Calculated properties

With DFT (PBE), we obtain for a Ca dopant on an Y site in KYC4 (space group C2/m) (substituted fraction x = 1/6) a substitutional energy of 2.7 eV.

With DFT (PBEsol), we obtain for a F dopant on an O site (next to 4 Mg and 2 Zn) in Mg5ZnO6 (space group C2/m) (substituted fraction x = 1/12) a substitutional energy of 1.6 eV.

With r2SCAN meta-GGA, we obtain for Zr substituting for Hf in HfTiSi4 (space group Amm2) (1 in 9) a substitutional energy of -0.3 eV.

Calculations on an Al dopant on a Cd site in H2CdO2 (space group P-3m1) (biaxially strained by +1% in the ordered crystal's own (0001) plane, 1 out of 6) with rev-vdW-DF2 yield a substitutional energy of -3.1 eV.

With vdW-DF-C09, we obtain for a Zr dopant on a Ti site (site 2 of 2) in LiTi3S6 (space group P-3m1) (substituted fraction x = 1/9) (remark: doubtful: it includes the strain energy of another functional's geometry) a substitutional energy of -0.4 eV.

With optB88-vdW, we obtain for a Mg dopant on a Sc site in YScIn2N4 (space group R-3m) (substituted fraction x = 1/4) (remark: doubtful: it includes the strain energy of another functional's geometry) a substitutional energy of 3.3 eV.

With PBE+D3(BJ), we obtain for a N dopant on a S site (site 2 of 3) in ordered MoS1.5Se0.5 (space group P3m1) (substituted fraction x = 1/12) a substitutional energy of 1.9 eV.

With PET-OMat-S (machine-learned potential), we obtain for a vanadium dopant on a Nb site (next to 4 S and 2 Se) in NbWSSe3 (space group Pmm2) (substituted fraction x = 1/4) (remark: doubtful: it includes the strain energy of another functional's geometry) a substitutional energy of 0.7 eV.